Simulation summary

HISS run on P vacancy near the Al2O3/In-terminated InP(001) interface, 2.0 Å into the InP from interface 1, the upper cation-terminated (001) face of InP against Al2O3, at a site bonded to 4 In (remark: one site in one model; includes a wider rearrangement of the stack; not converged with the cell's size; a charge may be bound only by the small cell; the same calculation in HSE06 missed its lab check) finished: trap energy E_T − E_V for the 0/-1 transition, with respect to the InP valence band = 1.54 eV